{"compound": "Au5Ba6P", "space_group": "Immm, No. 71", "method": "r2SCAN", "unscreened plasma energy of free electrons [eV]": 2.71, "least unscreened plasma energy over polarisations [eV]": 2.53, "lowest plasmon [eV]": 9.10, "plasmonic quality −ε1/ε2 at 633 nm": 0.21, "sunlight absorbed by an opaque piece [%]": 53, "daylight through a 10 nm film [%]": 50}